Q: What does LAK on r²SCAN geometries give for amorphous InGaZnO4 of low density (4.75 g/cm³) (defect-free) (remark: such values missed their lab check; a learned potential made the glass)?
A: The mean size of the quadrupole coupling C_Q of ⁶⁷Zn (highest of 8 quenched samples) is 32.6 MHz, the scatter (1σ) of the mean size of the quadrupole coupling C_Q of ⁶⁷Zn (over 8 quenched samples) is 2.6 MHz, the mean size of the quadrupole coupling C_Q of ⁷¹Ga (mean over 8 quenched samples) is 17.5 MHz, the mean size of the quadrupole coupling C_Q of ⁷¹Ga (lowest of 8 quenched samples) is 16.3 MHz, the mean size of the quadrupole coupling C_Q of ⁷¹Ga (highest of 8 quenched samples) is 18.7 MHz and the scatter (1σ) of the mean size of the quadrupole coupling C_Q of ⁷¹Ga (over 8 quenched samples) is 0.9 MHz.